Computed values

crystal	space group	case	experiment	theory	result
Lu3V8Ru3Ga	Pm-3m	-	-	PBE	ΔE_f 0.2 eV/atom
gallium nitride	-	-	band gap 3.44 eV (2H, direct)	GW (G0W0@PBE)	computed direct gap E_g,dir 2.914 eV
SnHfO₄	Cmmm, #65	-	-	PBE	frequency of the lowest Γ-point optical mode (negative values denote imaginary frequencies) 117.2 cm-1; ⟨ε_∞⟩ 4.526
ZrTiGe₂	Pmma, #51	(001) biaxial strain, ε = -2%	-	PBE	density of electronic states g(E) within roughly 0.4 eV on either side of the Fermi level 0.517 states/eV per atom; energy difference ΔE with respect to the unstrained lattice 12.01 meV atom⁻¹; average in-plane stress (tensile positive) -5.428 GPa